Simulation summary

Compound; Symmetry; System; Theory; Remark; Result
orthorhombic ThGe2; Cmmm, #65; barium at the thorium position, 10% Ba substitution; r2SCAN meta-GGA; -; density of electronic states g(E) within roughly 0.4 eV on either side of the Fermi level 0.341 states/eV per atom
trigonal W2Ti2C3Si; P-3m1; -; r2SCAN meta-GGA; -; density of electronic states g(E) within roughly 0.4 eV on either side of the Fermi level 0.381 states/eV per atom
NbMoV8Si6; I-42m; -; r2SCAN meta-GGA; -; "density of electronic states g(E) within roughly 0.4 eV on either side of the Fermi level 0.665 states/eV per atom; energy relative to the composition-weighted average of NbV4Si3 and MoV4Si3 in their I4/mcm forms -4.865 meV/atom"
tetragonal CuPt; P4/mmm; -; r2SCAN+rVV10; doubtful; density of electronic states g(E) within roughly 0.4 eV on either side of the Fermi level 0.710 states/eV per atom
CuSn3O4; Pmm2; neutral O vacancy (next to 2 Cu and 2 Sn), 32-atom cell; r2SCAN meta-GGA; -; density of electronic states g(E) within roughly 0.4 eV on either side of the Fermi level 0.155 states/eV per atom
CoPtNiAl3; C2/m; -; r2SCAN meta-GGA; -; "density of electronic states g(E) within roughly 0.4 eV on either side of the Fermi level 0.314 states/eV per atom; spin polarisation of the electronic states near the Fermi level -20.05 %; largest local spin magnetic moment μ_spin 1.310 μ_B"
pyrite-type PdSe2; -; -; DFT (PBEsol); -; density of electronic states g(E) within roughly 0.4 eV on either side of the Fermi level 0.580 states/eV per atom
trigonal ordered W0.5Mo0.5N; P3m1; neutral molybdenum vacancy (VMo) (site 1 of 2), periodic cell with 32 atoms; DFT (PBEsol); -; density of electronic states g(E) within roughly 0.4 eV on either side of the Fermi level 0.351 states/eV per atom
trigonal HfTiVN3; P3m1; neutral titanium vacancy (Vac_{Ti}), periodic cell with 24 atoms; DFT-LDA; -; density of electronic states g(E) within roughly 0.4 eV on either side of the Fermi level 0.415 states/eV per atom
cubic MoRu2Al; Fm-3m; -; DFT (PBEsol); doubtful; density of electronic states g(E) within roughly 0.4 eV on either side of the Fermi level 0.748 states/eV per atom
orthorhombic AlZrNi2In; Cmmm; -; DFT (PBE); doubtful: the average over energy may be far from the value at the Fermi level itself, and can even change the other way; density of electronic states g(E) within roughly 0.4 eV on either side of the Fermi level 0.616 states/eV per atom
Al3N2P; P3m1; neutral Al vacancy (site 3 of 6), 36-atom cell; r2SCAN meta-GGA; -; density of electronic states g(E) within roughly 0.4 eV on either side of the Fermi level 0.164 states/eV per atom